Computed values

orthorhombic AgNaS (Cmcm, #63) was studied in r2SCAN+rVV10, where its theoretical energy band gap equals 1.96 eV. cubic AgCs₃I₄ (I4̄3m, #217) was studied in an optimally tuned hybrid with spin-orbit coupling, where its theoretical energy band gap equals 5.25 eV. Within DFT-r2SCAN, rhombohedral Be₅MgSiC₄ (R3m, #160) is found to have a theoretical energy band gap of 0.00 eV. Within DFT-HSE06, Rb4SnSeCl4 (P21/m) is found to have a theoretical energy band gap of 2.44 eV.